Simulation summary

CaMg8Rh4 (space group I4/mmm, No. 139) was studied in r2SCAN, where its intensity reflection coefficient at 450 nm equals 46 %, its intensity reflection coefficient at 550 nm equals 55 %, its intensity reflection coefficient at 633 nm equals 57 % and its intensity reflection coefficient at 650 nm equals 58 %.